Calculated properties

MgO (space group Fm-3m), B on Mg's site next to N on O's site, charge -2 | r²SCAN (remark: such values missed their lab check, which had only other elements; the frozen core may make Mg's shifts 10 to 20% too large) | Mg 2p ΔBE (initial state, defective minus perfect crystal, 2-atom average at 2.2 Å from the defect center) -0.69 eV | Mg 2p ΔBE (initial state, defective minus perfect crystal, 2-atom average at 2.3 Å from the defect center) -0.69 eV | initial-state Mg 2p BE shift vs. pristine bulk (one atom, 2.7 Å from defect center) -0.68 eV | initial-state Mg 2p BE shift vs. pristine bulk (one atom, 3.2 Å from defect center) -0.75 eV | Mg 2p ΔBE (initial state, defective minus perfect crystal, 3-atom average at 4.5 Å from the defect center) -1.07 eV